Task: estimate the binary-encounter-Bethe (BEB) theory on Hartree-Fock orbitals with an ωB97M-V threshold result for gaseous ZrCpMe (name: (cyclopentadienyl)(methyl)zirconium) (remark: not checked against measurements; Hartree-Fock's electronic state may differ from DFT's).
Answer: total electron-impact ionization cross section at 8 eV 0.727 Å², total electron-impact ionization cross section at 10 eV 1.75 Å², total electron-impact ionization cross section at 12 eV 3.33 Å², total electron-impact ionization cross section at 15 eV 5.55 Å², total electron-impact ionization cross section at 20 eV 9.62 Å² and total electron-impact ionization cross section at 30 eV 15.1 Å²

Task: estimate the ωB97M-V/SMD//B3LYP-D4 with no outer waters result for the [MnCl2(H2O)4] species in an aqueous medium (octahedral, S = 5/2).
Answer: lowest Mn–Cl Wiberg bond index 0.26, maximum Mn–Cl Wiberg bond index 0.27 and Mn–OH2 Wiberg bond index 0.13

Q: What does r²SCAN give for an O atom (bonded to 1 In and 3 Zn at 1.99 to 2.07 Å) in a-InGaZnO (In:Ga:Zn = 3:1:2) (no defects, quench #3) (remark: such values missed their lab check; a learned potential made the glass)?
A: The ¹⁷O quadrupole coupling constant (C_Q) is -1.64 MHz and the EFG asymmetry parameter η is 0.62.

Q: What does PBEsol give for a 3-atom W cluster on bare TaC(100) (lowest form found, unreacted with the surface) (remark: the same calculation in r2SCAN+rVV10 missed its lab check)?
A: The energy gain per atom on clustering of isolated adatoms (positive if clustering is favorable) is 1.60 eV, the E_detach (one atom to an isolated adatom) is 2.22 eV, the formation energy per atom relative to the bulk metal is 2.40 eV and the mean adsorption energy per atom relative to free atoms (positive = exothermic) is 6.74 eV.

Task: estimate the HSE06 result for L21 Ni2NbGa (relaxed using the r2SCAN functional) (remark: the lattice has imaginary phonons at 295 K in one or more functionals).
Answer: ⟨v_F⟩ 5.42 ×10⁵ m/s

Task: estimate the PBEsol (partly with r2SCAN force constants) + T-matrix and Boltzmann transport result for an Ir_Si center in 4H-carborundum [P63mc, No. 186] (polytype 4H, site Si_h, q = +1, carrier scattering excluded, direction-averaged) (remark: the same calculation in r2SCAN missed its lab check on dopants that give free carriers; the defect's scattering is probably a little low; rough, as it's largely extrapolated to long waves; from a small supercell, whose images affect the defect strongly; the force constants are rough).
Answer: κ_lat(300 K) at a defect concentration of 1×10²¹ cm⁻³ 35.8 W/mK

Task: estimate the RPBE result for a cluster of 4 Pd atoms on the bare TiN(100) surface (lowest-energy structure found, unreacted with the surface) (remark: the same calculation in r2SCAN+rVV10 missed its lab check; this method wrongly makes the bulk metal magnetic).
Answer: formation energy per atom relative to the bulk metal 0.69 eV

Q: What does harmonic transition-state theory on rev-vdW-DF2 give for the TiF2(a) → TiF(a) + F(a) step on the C49-TiSi2(021) slab terminated by Si (bulk cell with a < c < b) (remark: this method missed its lab check on barriers)?
A: The log10 of the reverse rate constant in s⁻¹ at 300 °C, per site at unit coverages is 8.0.